DFT results

We ran HSE06 on r2SCAN geometries on a Zn atom (bonded to 4 O; 2.14 Å from the defect) at an O vacancy (charge +2; the missing O was bonded to 2 Ga and 2 Zn; nearest metals Zn at 2.1 Å, Ga at 2.3 Å, Ga at 2.4 Å, Zn at 2.4 Å and Ga at 2.9 Å) in amorphous InGaZnO4 with a low mass density of 5.53 g cm⁻³ (remark: such values missed their lab check; a learned potential made the glass) and found that its ⁶⁷Zn quadrupolar coupling constant C_Q is -18.2 MHz.